First-principles data

| compound | system | theory | remark | result |
|---|---|---|---|---|
| In-Ga-Zn oxide (amorphous, 4:1:1 metal atomic ratio) | In atom (with a share of the trapped electrons; neighbours O at 2.14, 2.26, 2.31 and 2.35 Å; nearest metal In at 3.37 Å; 4.13 Å from the defect) at interstitial H (charge -1; as a hydroxyl; nearest metals Zn at 2.3 Å, In at 2.6 Å, In at 2.6 Å, Zn at 2.9 Å and In at 3.0 Å) | LAK ΔSCF on r²SCAN geometries | not checked against measurements; a learned potential made the glass; it may ionize in a larger cell; metals trap two of the electrons, and in HSE06 such forms are almost never as stable as charge +1; without the cell's charged background, about 0.2 eV higher per unit of positive charge | ΔBE(In 3d) relative to the In mean in the defect-free film -0.92 eV |
| initially bare Ag(111), after adsorbing 6.9 S per nm² | reaction H2S(g) → S(surface) + H2(g), 0.86 nm² cell | RPBE//r²SCAN+rVV10 | r2SCAN+rVV10 missed its lab check; a rebuilt layer, which a real surface needn't reach | mean energy change of the reaction on going from zero to this coverage 0.02 eV |
| H-substituted rutile GeO₂ (P42/mnm) ([H] = 2.2×10²¹ cm⁻³, 3.12% of O sites) | periodic dopants in the neutral charge state, lattice vectors of the r2SCAN-relaxed undoped host, spin-orbit effects omitted | HSE06 on r²SCAN geometries | this method missed its lab check; dopant states pin the Fermi level, so the carrier count is an estimate | optical band gap widening of the undoped host with the same number of electrons in the rigid-band model 1.148 eV; optical effective mass m*_opt from rigidly filling the undoped host's conduction band with as many electrons 0.413 m_0; rigid-band unscreened plasma energy of the pristine host at equal electron density 1.71 eV |
| TiO₂/GeO₂ superlattice (anatase structure, (001) orientation) | 2+1 cation planes per period, relaxed, C2/c, ideal anatase axes a ≤ b, single-domain at 0 K, no strain relaxation under field | DFT-PBEsol | the same calculation in r2SCAN+rVV10 missed its lab check | dielectric constant κ normal to the layers, averaged over the field range ±1 MV/cm 15.9; out-of-plane ΔP at E = 1 MV/cm 1.32 μC cm⁻²; stored energy density at an out-of-plane field of 1 MV/cm 0.66 J/cm³ |